Computed values

crystal  space group  system  theory  remark  result  experimental value
AgCuIn6  C2/m  (110) surface, 3.9 Å film  r²SCAN  -  density of states within about 0.2 eV of the Fermi level 0.433 states/eV per atom  -
Sn  -  (001) film, about 9 Å thick, with Si for the outermost Sn  WC  -  work function 4.12 eV  -
HfZr2TiO8  Cmmm  phosphorus at the oxygen position (next to 1 Hf and 2 Zr), 1 of 16 replaced  r²SCANh  -  computed widest gap near the Fermi level 1.551 eV; computed gap between filled and empty levels 1.551 eV; net spin moment of the cell 1 μB; largest spin moment on one atom 0.347 μB  -
MgIn  -  (110) film, about 9 Å thick ({100} on the underlying cubic axes), with Cd for the outermost In  PBEsol  -  density of states within about 0.2 eV of the Fermi level 0.496 states/eV per atom  -
Sb2STe2  R3m  -  PET-OMAD-S+D3(BJ) (machine-learned potential)  -  elastic constant C44 38.02 GPa  -
(010)-oriented CoPtNi surface  Imm2  7.2 Å thick film  PBEsol  -  work function 5.02 eV  -
rock-salt ZrN  -  -  r²SCAN+rVV10  -  density of states within about 0.4 eV of the Fermi level 0.324 states/eV per atom  -
Bi3SbTe6  Pm  2D slab, 2-layer slab  HSE06@PBE  -  electron affinity 4.24 eV  -
PdNiSn2  Pmn21  (100) surface, 3.9 Å film  PBEsol  -  density of states within about 0.2 eV of the Fermi level 0.786 states/eV per atom  -
Ca2AuN  P2_1/m  neutral interstitial oxygen, simulation box of 32 atoms  PBEsol  -  largest shift of a host atom 0.364 Å  -
(110)-oriented NaCl-type BaTe surface  -  7.4 Å thick film  PBEsol  -  surface energy 0.60 J/m2  -
(110)-oriented B2 CoAl surface  Pm-3m  8.1 Å thick film  PBE  -  work function 4.86 eV  -
CdCl2-type NiI2  -  -  PBE+D3(BJ)  not the ground state  volume 28.4 Å³/atom  -
WMo2ReS8  Pmm2  iron at the molybdenum position (site 2 of 2), 1 of 4 replaced  PBE+D3(BJ)  -  substitution energy 2.74 eV  -
In2AlN3  P3m1  neutral indium vacancy (site 3 of 4), 36-atom supercell, referenced to the pure elements  r²SCAN  -  formation energy 6.32 eV  -
In  Fm-3m  (110) surface, 10.1 Å film  LDA  -  work function 4.08 eV  In (tetragonal, I4/mmm): work function 4.12 eV
Al3GaN4  Pm-3m  neutral interstitial oxygen, 32-atom supercell, referenced to the pure elements  SevenNet-l3i5 (machine-learned potential)  -  formation energy 1.19 eV  -
CuSe  -  (110) film, about 8 Å thick, with Te for the outermost Se  r²SCAN  -  work function 5.26 eV  -
TiTaRuCo  P4mm  -  PBE  -  density of states within about 0.2 eV of the Fermi level 0.689 states/eV per atom; mean Fermi velocity 3.000 10⁵ m/s; spin polarisation near the Fermi level 29.47 %; largest spin moment on one atom 1.299 μB  -
InCr3O4Cl4  -  sheet  RPBE  -  largest spin moment on one atom 2.936 μB  -
(11-20)-oriented Cs4CdAsP surface  R3m  12.4 Å thick film  HSE06@PBE  -  ionization energy 2.60 eV  -
MgHg3Zn2O6  P3m1  Mn substituting for Zn (site 2 of 2), 1 in 6  rVV10  -  substitution energy -0.56 eV  -
ThFe2CSi  Cmcm  neutral thorium vacancy, simulation box of 30 atoms  PBEsol  -  mean outward shift of the defect site's first shell of neighbours 0.025 Å; largest shift of a host atom 0.229 Å  -
HfNbZr2O8  Fmm2  neutral interstitial hydrogen, 24-atom supercell, referenced to the pure elements  PBE  doubtful: it includes the strain energy of another functional's geometry  formation energy 0.82 eV  -
(010)-oriented Pt2SSe2Te surface  Cm  3.8 Å thick film  PBEsol  -  ionization energy 4.83 eV  -
NiIn2  I4/mcm  -  r²SCAN  doubtful  density of states within about 0.2 eV of the Fermi level 0.438 states/eV per atom  -
Cd3GeS4  R3m  -  PBEsol  -  formation energy -0.49 eV/atom  -
(110)-oriented Cd2V2O7 surface  C2/m  5.5 Å thick film  r²SCAN  -  electron affinity 4.57 eV  -
HfZr3O8  Pmm2  neutral oxygen vacancy (site 5 of 6), 24-atom supercell, referenced to the pure elements  PBE  doubtful: it includes the strain energy of another functional's geometry  formation energy 5.97 eV  -
TiS2  P-3m1  2D slab, layer count 1  PBE+D3(BJ)  -  cleavage energy 0.53 J/m2  -
GaAl2As3  P3m1  neutral As vacancy (next to 4 Al), 24-atom cell, from the pure elements  LDA  -  formation energy 3.76 eV  -
GaB5Sb5As  Cm  -  PBE  -  volume 19.1 Å³/atom  -